According to r2SCAN + spin-orbit coupling, BaNiO3-type BaTiS$_{3}$ (remark: The undoped crystal's own electrons and holes change the coefficient by 10 μV/K or more up to 10²⁰ per cm³ at 300 K, up to 10²⁰ at 600 K and up to 10²¹ at 900 K, and the second set's often at heavier doping and lower temperature too. Those values, of which some even have their sign reversed, hang on the overlap, and on giving electrons and holes the same relaxation time. r2SCAN can close a real gap. HSE06 gives these bands a gap of 0.17 eV) has an intrinsic electrical conductivity in the a direction divided by the relaxation time at 300 K of 3.5 ×10¹⁸ per Ω m s, an intrinsic electrical conductivity in the a direction divided by the relaxation time at 600 K of 6.0 ×10¹⁸ per Ω m s, an intrinsic electrical conductivity in the a direction divided by the relaxation time at 900 K of 9.4 ×10¹⁸ per Ω m s, an intrinsic σ/τ along c at 300 K of 4.9 ×10¹⁸ per Ω m s, an intrinsic σ/τ along c at 600 K of 11 ×10¹⁸ per Ω m s and an intrinsic σ/τ along c at 900 K of 21 ×10¹⁸ per Ω m s.
At the HSE06 + spin-orbit coupling level, Sc$_{2}$Se$_{3}$ [Fddd] shows an intrinsic electrical conductivity in the a direction divided by the relaxation time at 600 K of 2.3e-05 ×10¹⁸ per Ω m s, an intrinsic electrical conductivity in the a direction divided by the relaxation time at 900 K of 0.0030 ×10¹⁸ per Ω m s, an intrinsic b-axis conductivity normalised by the relaxation time τ at 600 K of 2.4e-05 ×10¹⁸ per Ω m s, an intrinsic b-axis conductivity normalised by the relaxation time τ at 900 K of 0.0030 ×10¹⁸ per Ω m s, an intrinsic σ/τ along c at 600 K of 2.3e-05 ×10¹⁸ per Ω m s and an intrinsic σ/τ along c at 900 K of 0.0028 ×10¹⁸ per Ω m s.
According to r2SCAN + spin-orbit coupling, ordered Ga$_{0.25}$Al$_{0.75}$P [P$\bar{4}$3m] has a σ/τ at zero doping and T = 900 K of 9.5e-05 ×10¹⁸ per Ω m s.
According to HSE06 + spin-orbit coupling, Cu$_{3}$NbTe$_{3}$Se [R3m] has a σ/τ at zero doping and T = 900 K of 0.0013 ×10¹⁸ per Ω m s.
At the r2SCAN + spin-orbit coupling level, BiAuOS [C2/m] (remark: The undoped crystal's own electrons and holes change the coefficient by 10 μV/K or more up to 10²⁰ per cm³ at 300 K, up to 10²⁰ at 600 K and up to 10²⁰ at 900 K, and the second set's often at heavier doping and lower temperature too. Those values hang on the overlap, and on giving electrons and holes the same relaxation time. r2SCAN can close a real gap. HSE06 gives these bands a gap of 0.03 eV) shows a σ/τ at zero doping and T = 300 K of 12 ×10¹⁸ per Ω m s, a σ/τ at zero doping and T = 600 K of 14 ×10¹⁸ per Ω m s and a σ/τ at zero doping and T = 900 K of 17 ×10¹⁸ per Ω m s.
According to r2SCAN + spin-orbit coupling, AgInTeS [Cc] (remark: The undoped crystal's own electrons and holes change the coefficient by 10 μV/K or more up to 10¹⁹ per cm³ at 900 K, and the second set's often at heavier doping and lower temperature too. Those values, of which some even have their sign reversed, hang on the gap, and on giving electrons and holes the same relaxation time. r2SCAN usually makes a gap too narrow. HSE06 gives these bands a gap of 1.09 eV) has a σ/τ at zero doping and T = 600 K of 0.0069 ×10¹⁸ per Ω m s and a σ/τ at zero doping and T = 900 K of 0.11 ×10¹⁸ per Ω m s.
At the r2SCAN + spin-orbit coupling level, H-phase Ti$_{2}$CS (remark: The undoped crystal's own electrons and holes change the coefficient by 10 μV/K or more up to 10²¹ per cm³ at 300 K, up to 10²¹ at 600 K and up to 10²¹ at 900 K, and the second set's often at heavier doping and lower temperature too. Those values, of which some even have their sign reversed, hang on the overlap, and on giving electrons and holes the same relaxation time. r2SCAN can close a real gap) shows an intrinsic electrical conductivity in the a direction divided by the relaxation time at 300 K of 150 ×10¹⁸ per Ω m s, an intrinsic electrical conductivity in the a direction divided by the relaxation time at 600 K of 170 ×10¹⁸ per Ω m s, an intrinsic electrical conductivity in the a direction divided by the relaxation time at 900 K of 190 ×10¹⁸ per Ω m s, an intrinsic σ/τ along c at 300 K of 120 ×10¹⁸ per Ω m s, an intrinsic σ/τ along c at 600 K of 120 ×10¹⁸ per Ω m s and an intrinsic σ/τ along c at 900 K of 130 ×10¹⁸ per Ω m s.
At the HSE06 + spin-orbit coupling level, Mg$_{3}$HfTi$_{2}$N$_{6}$ [C2/m] shows an intrinsic electrical conductivity in the most conductive direction divided by the relaxation time at 900 K of 0.0011 ×10¹⁸ per Ω m s, a σ$_{2}$/τ (undoped, 900 K) of 0.0011 ×10¹⁸ per Ω m s and a smallest principal value of intrinsic σ/τ at 900 K of 0.00072 ×10¹⁸ per Ω m s.
At the r2SCAN + spin-orbit coupling level, TiSe$_{5}$ [Cmcm] (remark: The undoped crystal's own electrons and holes change the coefficient by 10 μV/K or more up to 10¹⁹ per cm³ at 300 K, up to 10¹⁹ at 600 K and up to 10²⁰ at 900 K, and the second set's often at heavier doping and lower temperature too. Those values, of which some even have their sign reversed, hang on the gap, and on giving electrons and holes the same relaxation time. r2SCAN usually makes a gap too narrow. HSE06 gives these bands a gap of 0.13 eV) shows an intrinsic electrical conductivity in the a direction divided by the relaxation time at 300 K of 2.5 ×10¹⁸ per Ω m s, an intrinsic electrical conductivity in the a direction divided by the relaxation time at 600 K of 14 ×10¹⁸ per Ω m s, an intrinsic electrical conductivity in the a direction divided by the relaxation time at 900 K of 27 ×10¹⁸ per Ω m s, an intrinsic b-axis conductivity normalised by the relaxation time τ at 300 K of 0.018 ×10¹⁸ per Ω m s, an intrinsic b-axis conductivity normalised by the relaxation time τ at 600 K of 0.090 ×10¹⁸ per Ω m s and an intrinsic b-axis conductivity normalised by the relaxation time τ at 900 K of 0.20 ×10¹⁸ per Ω m s.
At the r2SCAN + spin-orbit coupling level, Ca$_{2}$In$_{2}$O$_{5}$ [Ima2] shows a σ/τ at zero doping and T = 900 K of 0.00051 ×10¹⁸ per Ω m s.
According to HSE06 + spin-orbit coupling, In$_{2}$Te$_{2}$S [I4$_{1}$md] has a σ/τ at zero doping and T = 900 K of 9.4e-05 ×10¹⁸ per Ω m s.
According to r2SCAN + spin-orbit coupling, NbO$_{2}$I [Pnma] (remark: The undoped crystal's own electrons and holes change the coefficient by 10 μV/K or more up to 10¹⁸ per cm³ at 900 K, and the second set's often at heavier doping and lower temperature too. Those values hang on the gap, and on giving electrons and holes the same relaxation time. r2SCAN usually makes a gap too narrow. HSE06 gives these bands a gap of 1.67 eV) has an intrinsic b-axis conductivity normalised by the relaxation time τ at 600 K of 0.00010 ×10¹⁸ per Ω m s and an intrinsic b-axis conductivity normalised by the relaxation time τ at 900 K of 0.0062 ×10¹⁸ per Ω m s.
According to r2SCAN + spin-orbit coupling, HT-TiPtGe [Pnma] (remark: The undoped crystal's own electrons and holes change the coefficient by 10 μV/K or more up to 10²⁰ per cm³ at 300 K, up to 10²¹ at 600 K and up to 10²¹ at 900 K, and the second set's often at heavier doping and lower temperature too. Those values hang on the overlap, and on giving electrons and holes the same relaxation time. HSE06 gives these bands no gap) has an intrinsic electrical conductivity in the a direction divided by the relaxation time at 300 K of 11 ×10¹⁸ per Ω m s, an intrinsic electrical conductivity in the a direction divided by the relaxation time at 600 K of 16 ×10¹⁸ per Ω m s, an intrinsic electrical conductivity in the a direction divided by the relaxation time at 900 K of 21 ×10¹⁸ per Ω m s, an intrinsic b-axis conductivity normalised by the relaxation time τ at 300 K of 15 ×10¹⁸ per Ω m s, an intrinsic b-axis conductivity normalised by the relaxation time τ at 600 K of 25 ×10¹⁸ per Ω m s and an intrinsic b-axis conductivity normalised by the relaxation time τ at 900 K of 35 ×10¹⁸ per Ω m s.
According to HSE06 + spin-orbit coupling, ZrSe$_{2}$ [R$\bar{3}$m] has an intrinsic electrical conductivity in the a direction divided by the relaxation time at 600 K of 0.010 ×10¹⁸ per Ω m s, an intrinsic electrical conductivity in the a direction divided by the relaxation time at 900 K of 0.19 ×10¹⁸ per Ω m s, an intrinsic σ/τ along c at 600 K of 0.0033 ×10¹⁸ per Ω m s and an intrinsic σ/τ along c at 900 K of 0.071 ×10¹⁸ per Ω m s.
According to HSE06 + spin-orbit coupling, PtS [P4$_{2}$/m] has an intrinsic electrical conductivity in the a direction divided by the relaxation time at 600 K of 0.00011 ×10¹⁸ per Ω m s, an intrinsic electrical conductivity in the a direction divided by the relaxation time at 900 K of 0.0097 ×10¹⁸ per Ω m s, an intrinsic σ/τ along c at 600 K of 4.4e-05 ×10¹⁸ per Ω m s and an intrinsic σ/τ along c at 900 K of 0.0049 ×10¹⁸ per Ω m s.
According to r2SCAN + spin-orbit coupling, Ge$_{7}$Si$_{25}$ [P1] (remark: The undoped crystal's own electrons and holes change the coefficient by 10 μV/K or more up to 10¹⁹ per cm³ at 900 K, and the second set's often at heavier doping and lower temperature too. Those values hang on the gap, and on giving electrons and holes the same relaxation time. r2SCAN usually makes a gap too narrow. HSE06 gives these bands a gap of 1.04 eV) has a σ/τ at zero doping and T = 600 K of 0.011 ×10¹⁸ per Ω m s and a σ/τ at zero doping and T = 900 K of 0.21 ×10¹⁸ per Ω m s.
At the HSE06 + spin-orbit coupling level, defect chalcopyrite CdIn$_{2}$Te$_{4}$ shows a σ/τ at zero doping and T = 900 K of 0.00062 ×10¹⁸ per Ω m s.
According to r2SCAN + spin-orbit coupling, LaMg$_{3}$As$_{3}$ [P6$_{3}$/mmc] (remark: The undoped crystal's own electrons and holes change the coefficient by 10 μV/K or more up to 10¹⁸ per cm³ at 900 K, and the second set's often at heavier doping and lower temperature too. Those values hang on the gap, and on giving electrons and holes the same relaxation time. r2SCAN usually makes a gap too narrow. HSE06 gives these bands a gap of 1.20 eV) has an intrinsic electrical conductivity in the a direction divided by the relaxation time at 600 K of 0.00066 ×10¹⁸ per Ω m s and an intrinsic electrical conductivity in the a direction divided by the relaxation time at 900 K of 0.033 ×10¹⁸ per Ω m s.
According to r2SCAN + spin-orbit coupling, Y$_{4}$Te$_{3}$Se$_{4}$ [C2/m] has an intrinsic electrical conductivity in the most conductive direction divided by the relaxation time at 900 K of 0.0028 ×10¹⁸ per Ω m s, a σ$_{2}$/τ (undoped, 900 K) of 0.00063 ×10¹⁸ per Ω m s and a smallest principal value of intrinsic σ/τ at 900 K of 0.00045 ×10¹⁸ per Ω m s.
At the r2SCAN + spin-orbit coupling level, PdSi$_{3}$P$_{2}$ [P1] (remark: The undoped crystal's own electrons and holes change the coefficient by 10 μV/K or more up to 10¹⁸ per cm³ at 300 K, up to 10¹⁹ at 600 K and up to 10²⁰ at 900 K, and the second set's often at heavier doping and lower temperature too. Those values, of which some even have their sign reversed, hang on the gap, and on giving electrons and holes the same relaxation time. r2SCAN usually makes a gap too narrow. HSE06 gives these bands a gap of 0.35 eV) shows an intrinsic electrical conductivity in the most conductive direction divided by the relaxation time at 300 K of 0.29 ×10¹⁸ per Ω m s, an intrinsic electrical conductivity in the most conductive direction divided by the relaxation time at 600 K of 2.4 ×10¹⁸ per Ω m s, an intrinsic electrical conductivity in the most conductive direction divided by the relaxation time at 900 K of 6.6 ×10¹⁸ per Ω m s, a σ$_{2}$/τ (undoped, 300 K) of 0.25 ×10¹⁸ per Ω m s, a σ$_{2}$/τ (undoped, 600 K) of 2.0 ×10¹⁸ per Ω m s and a σ$_{2}$/τ (undoped, 900 K) of 4.9 ×10¹⁸ per Ω m s.
At the HSE06 + spin-orbit coupling level, ordered Hg$_{0.5}$Cd$_{0.5}$S [P3m1] shows an intrinsic electrical conductivity in the a direction divided by the relaxation time at 900 K of 0.0048 ×10¹⁸ per Ω m s and an intrinsic σ/τ along c at 900 K of 0.0044 ×10¹⁸ per Ω m s.
According to r2SCAN + spin-orbit coupling, BiInSe$_{3}$ [Cmc2$_{1}$] (remark: The undoped crystal's own electrons and holes change the coefficient by 10 μV/K or more up to 10¹⁸ per cm³ at 900 K, and the second set's often at heavier doping and lower temperature too. Those values hang on the gap, and on giving electrons and holes the same relaxation time. r2SCAN usually makes a gap too narrow. HSE06 gives these bands a gap of 1.15 eV) has a σ/τ at zero doping and T = 600 K of 0.00042 ×10¹⁸ per Ω m s and a σ/τ at zero doping and T = 900 K of 0.019 ×10¹⁸ per Ω m s.
At the HSE06 + spin-orbit coupling level, CuInSiTe$_{4}$ [I$\bar{4}$] shows a σ/τ at zero doping and T = 900 K of 0.00061 ×10¹⁸ per Ω m s.
At the r2SCAN + spin-orbit coupling level, Cu$_{2}$HgSiSe$_{3}$S [Cm] (remark: The undoped crystal's own electrons and holes change the coefficient by 10 μV/K or more up to 10¹⁹ per cm³ at 600 K and up to 10²⁰ at 900 K, and the second set's often at heavier doping and lower temperature too. Those values, of which some even have their sign reversed, hang on the gap, and on giving electrons and holes the same relaxation time. r2SCAN usually makes a gap too narrow. HSE06 gives these bands a gap of 1.05 eV) shows a σ/τ at zero doping and T = 300 K of 0.0016 ×10¹⁸ per Ω m s, a σ/τ at zero doping and T = 600 K of 0.15 ×10¹⁸ per Ω m s and a σ/τ at zero doping and T = 900 K of 0.87 ×10¹⁸ per Ω m s.
At the r2SCAN + spin-orbit coupling level, PbFCl-type PbIF shows an intrinsic electrical conductivity in the a direction divided by the relaxation time at 900 K of 8.6e-05 ×10¹⁸ per Ω m s and an intrinsic σ/τ along c at 900 K of 4e-05 ×10¹⁸ per Ω m s.
According to r2SCAN + spin-orbit coupling, Pd$_{3}$PtS$_{4}$ [P4$_{2}$/m] (remark: The undoped crystal's own electrons and holes change the coefficient by 10 μV/K or more up to 10¹⁹ per cm³ at 300 K, up to 10²⁰ at 600 K and up to 10²⁰ at 900 K, and the second set's often at heavier doping and lower temperature too. Those values, of which some even have their sign reversed, hang on the gap, and on giving electrons and holes the same relaxation time. r2SCAN usually makes a gap too narrow. HSE06 gives these bands a gap of 0.76 eV) has a σ/τ at zero doping and T = 300 K of 0.49 ×10¹⁸ per Ω m s, a σ/τ at zero doping and T = 600 K of 2.6 ×10¹⁸ per Ω m s and a σ/τ at zero doping and T = 900 K of 5.8 ×10¹⁸ per Ω m s.
According to HSE06 + spin-orbit coupling, Li$_{8}$Pb$_{3}$ [R$\bar{3}$m] has a σ/τ at zero doping and T = 300 K of 310 ×10¹⁸ per Ω m s, a σ/τ at zero doping and T = 600 K of 310 ×10¹⁸ per Ω m s and a σ/τ at zero doping and T = 900 K of 310 ×10¹⁸ per Ω m s.
According to HSE06 + spin-orbit coupling, SnHgCu₂Te₃Se [Cm] has a smallest principal value of intrinsic σ/τ at 300 K of 0.033 ×10¹⁸ per Ω m s, a smallest principal value of intrinsic σ/τ at 600 K of 0.46 ×10¹⁸ per Ω m s and a smallest principal value of intrinsic σ/τ at 900 K of 1.5 ×10¹⁸ per Ω m s.
At the r2SCAN + spin-orbit coupling level, Ta$_{3}$Ga$_{2}$ [P4/mbm] (remark: The undoped crystal's own electrons and holes change the coefficient by 10 μV/K or more up to 10²¹ per cm³ at 300 K, up to 10²¹ at 600 K and up to 10²¹ at 900 K, and the second set's often at heavier doping and lower temperature too. Those values hang on the overlap, and on giving electrons and holes the same relaxation time. HSE06 gives these bands no gap) shows an intrinsic electrical conductivity in the a direction divided by the relaxation time at 300 K of 180 ×10¹⁸ per Ω m s, an intrinsic electrical conductivity in the a direction divided by the relaxation time at 600 K of 180 ×10¹⁸ per Ω m s, an intrinsic electrical conductivity in the a direction divided by the relaxation time at 900 K of 180 ×10¹⁸ per Ω m s, an intrinsic σ/τ along c at 300 K of 470 ×10¹⁸ per Ω m s, an intrinsic σ/τ along c at 600 K of 460 ×10¹⁸ per Ω m s and an intrinsic σ/τ along c at 900 K of 450 ×10¹⁸ per Ω m s.
At the r2SCAN + spin-orbit coupling level, LaSeF [P$\bar{6}$m2] shows an intrinsic electrical conductivity in the a direction divided by the relaxation time at 900 K of 0.00021 ×10¹⁸ per Ω m s and an intrinsic σ/τ along c at 900 K of 0.00024 ×10¹⁸ per Ω m s.
According to r2SCAN + spin-orbit coupling, Ge$_{3}$As$_{2}$Se$_{6}$ [R$\bar{3}$m] (remark: The undoped crystal's own electrons and holes change the coefficient by 10 μV/K or more up to 10¹⁹ per cm³ at 600 K and up to 10²⁰ at 900 K, and the second set's often at heavier doping and lower temperature too. Those values hang on the gap, and on giving electrons and holes the same relaxation time. r2SCAN usually makes a gap too narrow. HSE06 gives these bands a gap of 0.54 eV) has a σ/τ at zero doping and T = 300 K of 0.0073 ×10¹⁸ per Ω m s, a σ/τ at zero doping and T = 600 K of 0.45 ×10¹⁸ per Ω m s and a σ/τ at zero doping and T = 900 K of 2.2 ×10¹⁸ per Ω m s.
According to r2SCAN + spin-orbit coupling, MgZrN$_{2}$ [I4$_{1}$/amd] (remark: The undoped crystal's own electrons and holes change the coefficient by 10 μV/K or more up to 10¹⁸ per cm³ at 900 K, and the second set's often at heavier doping and lower temperature too. Those values hang on the gap, and on giving electrons and holes the same relaxation time. r2SCAN usually makes a gap too narrow. HSE06 gives these bands a gap of 1.57 eV) has a σ/τ at zero doping and T = 600 K of 0.00037 ×10¹⁸ per Ω m s and a σ/τ at zero doping and T = 900 K of 0.018 ×10¹⁸ per Ω m s.